Calculated properties

We ran EAM (force field) on FeCoPdNi (space group #47) (uniaxial [010] strain of +3%) and found that its E_strained − E_unstrained is 2.674 meV atom⁻¹ and its applied uniaxial stress (σ > 0 for tension) is 2.468 GPa. When stannite-type CZTSe is calculated with SCAN, the computed electronic band gap is 0.00 eV. In experiments on Cu2ZnSnSe4 (kesterite), the band gap is 1.0 eV (direct).